DFT results

crystal	case	method	remark	log10 of the rate constant in cm³ molecule⁻¹ s⁻¹ (100 °C, high-pressure limit)	log10 of the rate constant in cm³ molecule⁻¹ s⁻¹ (200 °C, high-pressure limit)	log10 of the rate constant in cm³ molecule⁻¹ s⁻¹ (300 °C, high-pressure limit)	log10 of the rate constant in cm³ molecule⁻¹ s⁻¹ (400 °C, high-pressure limit)
gas-phase reaction MoOF4 + SiF(OH)(OSiH3)2 → Mo(OSiF(OSiH3)2)(OH)F4	second reactant: a molecular model of a silanol beside a fluoride; surface modeled: silica	transition-state theory with Eckart tunneling on PW6B95-D3(BJ)//ωB97X-D3(BJ)	not checked against measurements	-27.8	-25.5	-24.0	-22.9